First-principles data

| compound | system | theory | remark | result |
|---|---|---|---|---|
| isolated neutral Sc–W atom pair | lowest-lying state found, unrestricted orbitals | scalar-relativistic r2SCAN | - | net unpaired electron count at an internuclear distance of 0.3 Å 1; net unpaired electron count at an internuclear distance of 0.35 Å 1; net unpaired electron count at an internuclear distance of 0.4 Å 1; net unpaired electron count at an internuclear distance of 0.45 Å 1; net unpaired electron count at an internuclear distance of 0.5 Å 1; net unpaired electron count at an internuclear distance of 0.6 Å 1 |
| Si(110), with one H on each top Si atom | C atom (in C5H9O2; bonded to H, O and 2 C) of reacted acetylacetone (enol) (turned into C5H9O2 (with H from the slab, on Si)), coverage 0.80 per nm² | r2SCAN ΔSCF on r2SCAN+rVV10 geometries | not checked against measurements; other products may be lower | C 1s core-electron binding energy shift (ΔCEBE) relative to C attached to O and 2 C in gas-phase 2,4-pentanedione, with bond lengths to heavy atoms of 1.25, 1.43 and 1.50 Å -1.75 eV; initial-state part of the C 1s shift (relative to C bonded to O and 2 C in gaseous Hacac, 1.25, 1.43 and 1.50 Å from its heavy neighbours) -0.28 eV; final-state (screening) part of the C 1s shift (relative to C bonded to O and 2 C in gaseous Hacac, 1.25, 1.43 and 1.50 Å from its heavy neighbours) -1.47 eV |
| baddeleyite (zirconium oxide) | substitutional Hf on the Zr site (Hf_Zr), charge state 0 | DFT-r2SCAN | - | Zr Bader charge averaged over 3 atoms located 3.5 Å from the center of the defect 2.66 e; Bader charge of one Zr atom 3.6 Å from the defect center 2.66 e; Bader charge of one O atom 3.6 Å from the defect center -1.30 e; Bader charge of one Zr atom 3.9 Å from the defect center 2.66 e; Bader charge of one O atom 4.0 Å from the defect center -1.36 e; Bader charge of one O atom 4.5 Å from the defect center -1.36 e |
| gallium(III) nitride | substitutional Mo on the Ga site (Mo_Ga) | r2SCAN with HSE06 band edges | less sure for a partly filled d or f shell; the host's gap may be too narrow | (+2/+1) thermodynamic transition level above the valence band edge 1.40 eV; (+2/+1) thermodynamic transition level below the conduction band edge 1.81 eV |
| solid C7H12Cl3N3Si (SMILES Cl[Si-]1(Cl)(Cl)N2CCC[N+]3=C2N1CCC3) | molecular solid, space group: P21/c, formula units per primitive cell: 4 | r2SCAN+rVV10//rev-vdW-DF2 | the same calculation in rev-vdW-DF2 missed its lab check on differences between like compounds | static-lattice sublimation energy 138.0 kJ/mol; sublimation enthalpy at 298 K from the static energy with a −2RT correction 133.0 kJ/mol |
| amorphous SiO2 with 4.1 OH per nm² | reaction O-[C4H12NSi]* + MoO2Cl2 → O-MoOCl2(O[C4H12NSi])* at a full inhibitor layer of bis(dimethylamino)dimethylsilane (bound by SiMe2(NMe2)2 + H* → SiC4H12N* + C2H7N; 2.1 per nm²), 1.45 nm² cell, gas at 10 Pa | transition-state theory on rev-vdW-DF2//r2SCAN+rVV10 | not checked against measurements; one patch of a glass that a learned potential made; the slab has a lower form; with estimated vibrations | log10(k/s⁻¹) from the adsorbed state at 400 °C -2.2 |
| hydroxylated m-HfO2(-111) surface (OH coverage: 2.3 nm⁻² terminal, 2.3 nm⁻² bridging) | band of the skeletal bend at Si bonded to two C, N and O (the lower in wavenumber of 2 such; 2 modes per cell) at the reacting site after the step O-H* + SiMe2(NMe2)2 → O-SiMe2(NMe2)* + HNMe2, cell covering 1.3 square nanometres | DFT-PBEsol | not checked against measurements; the product may have lower forms; less sure, as it couples to atoms that were held | IR band intensity per simulation cell (electric field along the surface normal) 1.3 km/mol |
| aluminum nitride | vacancy-B pair (V_Al–B_Al), -2 charge state, S = 1/2, symmetry close to C1 | r2SCAN on HSE06 geometries | - | combined contribution of all aluminum atoms to the net spin magnetisation 0.01 electrons; combined contribution of all boron atoms to the net spin magnetisation -0.02 electrons; combined contribution of all nitrogen atoms to the net spin magnetisation 1.01 electrons |